Computed values

crystal  method  remark  result
Cl substituting for S in free-standing monolayer 2H-WS$_2$  r²SCAN+rVV10  not checked against measurements  ΔH$_f$ of the neutral defect from Cl$_2$ gas and α-S 1.49 eV
V_Mo–Vac_S defect complex in free-standing monolayer 2H-MoS$_2$  rev-vdW-DF2  not checked against measurements  formation energy when neutral (from bcc V, bcc Mo and α-S) 2.90 eV
substitutional Hf on the W site next to Se vacancy in freestanding 2H-WSe$_2$ monolayer  r²SCAN+rVV10  not checked against measurements  formation energy when neutral (from hcp Hf, bcc W and solid Se) 1.75 eV
Rh substituting for Mo in free-standing monolayer 2H-MoSe$_2$  rev-vdW-DF2  a lower bound, as the guest's own compounds aren't counted; not checked against measurements  formation energy of the neutral defect under Mo-rich conditions, with μ_Rh referenced to fcc Rh 2.93 eV; formation energy of the neutral defect under Se-rich conditions, with μ_Rh referenced to fcc Rh 1.08 eV